La4PdPt2 [C2/m] by r2SCAN -> interband part of Im ε(ω) at a photon energy of 0.5 eV 70, interband part of Im ε(ω) at a photon energy of 0.75 eV 49, interband part of Im ε(ω) at a photon energy of 1 eV 34, interband part of Im ε(ω) at a photon energy of 1.25 eV 26, interband part of Im ε(ω) at a photon energy of 1.5 eV 19, interband part of Im ε(ω) at a photon energy of 2 eV 14
tetragonal Sr<sub>2</sub>PdIn<sub>2</sub>Sn<sub>4</sub> [I4/mmm] by r2SCAN -> interband part of Im ε(ω) at a photon energy of 3 eV 11, interband part of Im ε(ω) at a photon energy of 5 eV 4.9
tetragonal Sr<sub>2</sub>PdAu<sub>4</sub>Ga<sub>3</sub> [P-4m2] by r2SCAN -> interband part of Im ε(ω) at a photon energy of 3 eV 6.1, interband part of Im ε(ω) at a photon energy of 5 eV 5.4
Pd4Pt4Sn [I4/mmm] by r2SCAN -> interband part of Im ε(ω) at a photon energy of 0.5 eV 118, interband part of Im ε(ω) at a photon energy of 0.75 eV 67, interband part of Im ε(ω) at a photon energy of 1 eV 47, interband part of Im ε(ω) at a photon energy of 1.25 eV 35, interband part of Im ε(ω) at a photon energy of 1.5 eV 27, interband part of Im ε(ω) at a photon energy of 2 eV 20
tetragonal HfNb<sub>4</sub>Sb<sub>4</sub> [I4/m] by r2SCAN -> interband part of Im ε(ω) at a photon energy of 3 eV 15, interband part of Im ε(ω) at a photon energy of 5 eV 11
tetragonal Pd<sub>15</sub>Ga<sub>4</sub>Bi [P4/mmm] by r2SCAN -> interband part of Im ε(ω) at a photon energy of 3 eV 13, interband part of Im ε(ω) at a photon energy of 5 eV 5.4
tetragonal La<sub>2</sub>MnCuAs<sub>2</sub>O<sub>2</sub> [P-4m2] by r2SCAN -> interband part of Im ε(ω) at a photon energy of 3 eV 9.8, interband part of Im ε(ω) at a photon energy of 5 eV 6.7
tetragonal IrCu<sub>3</sub> [P4/nmm] by r2SCAN -> interband part of Im ε(ω) at a photon energy of 0.5 eV 78, interband part of Im ε(ω) at a photon energy of 0.75 eV 60, interband part of Im ε(ω) at a photon energy of 1 eV 56, interband part of Im ε(ω) at a photon energy of 1.25 eV 55, interband part of Im ε(ω) at a photon energy of 1.5 eV 37, interband part of Im ε(ω) at a photon energy of 2 eV 25
rhombohedral NiCu<sub>4</sub> [R-3m] by r2SCAN -> interband part of Im ε(ω) at a photon energy of 3 eV 8.4, interband part of Im ε(ω) at a photon energy of 5 eV 5.8
cubic Sc<sub>6</sub>Ag<sub>2</sub>CO [Fm-3m] by r2SCAN -> interband part of Im ε(ω) at a photon energy of 0.5 eV 34, interband part of Im ε(ω) at a photon energy of 0.75 eV 19, interband part of Im ε(ω) at a photon energy of 1 eV 15, interband part of Im ε(ω) at a photon energy of 1.25 eV 12, interband part of Im ε(ω) at a photon energy of 1.5 eV 11, interband part of Im ε(ω) at a photon energy of 2 eV 12
hexagonal SrLa<sub>5</sub>Al<sub>3</sub> [P6<sub>3</sub>/mcm] by r2SCAN -> interband part of Im ε(ω) at a photon energy of 0.5 eV 52, interband part of Im ε(ω) at a photon energy of 0.75 eV 37, interband part of Im ε(ω) at a photon energy of 1 eV 38, interband part of Im ε(ω) at a photon energy of 1.25 eV 35, interband part of Im ε(ω) at a photon energy of 1.5 eV 30, interband part of Im ε(ω) at a photon energy of 2 eV 21
tetragonal Sc<sub>2</sub>RuZn [P4/mmm] by r2SCAN -> interband part of Im ε(ω) at a photon energy of 0.5 eV 38, interband part of Im ε(ω) at a photon energy of 0.75 eV 8.7, interband part of Im ε(ω) at a photon energy of 1 eV 8.2, interband part of Im ε(ω) at a photon energy of 1.25 eV 18, interband part of Im ε(ω) at a photon energy of 1.5 eV 16, interband part of Im ε(ω) at a photon energy of 2 eV 17
tetragonal VWMo [I4mm] by r2SCAN -> interband part of Im ε(ω) at a photon energy of 3 eV 22, interband part of Im ε(ω) at a photon energy of 5 eV 21
monoclinic Ba<sub>2</sub>LaIn<sub>2</sub>Bi<sub>4</sub> [C2/m] by r²SCAN+rVV10 -> interband part of Im ε(ω) at a photon energy of 0.5 eV 13, interband part of Im ε(ω) at a photon energy of 0.75 eV 12, interband part of Im ε(ω) at a photon energy of 1 eV 12, interband part of Im ε(ω) at a photon energy of 1.25 eV 13, interband part of Im ε(ω) at a photon energy of 1.5 eV 11, interband part of Im ε(ω) at a photon energy of 2 eV 14
monoclinic Mg<sub>2</sub>Sb [C2/m] by r2SCAN -> interband part of Im ε(ω) at a photon energy of 0.5 eV 14, interband part of Im ε(ω) at a photon energy of 0.75 eV 15, interband part of Im ε(ω) at a photon energy of 1 eV 13, interband part of Im ε(ω) at a photon energy of 1.25 eV 12, interband part of Im ε(ω) at a photon energy of 1.5 eV 13, interband part of Im ε(ω) at a photon energy of 2 eV 14
tetragonal Y<sub>4</sub>RuZn<sub>3</sub> [P4/mmm] by r2SCAN -> interband part of Im ε(ω) at a photon energy of 0.5 eV 36, interband part of Im ε(ω) at a photon energy of 0.75 eV 21, interband part of Im ε(ω) at a photon energy of 1 eV 23, interband part of Im ε(ω) at a photon energy of 1.25 eV 14, interband part of Im ε(ω) at a photon energy of 1.5 eV 17, interband part of Im ε(ω) at a photon energy of 2 eV 16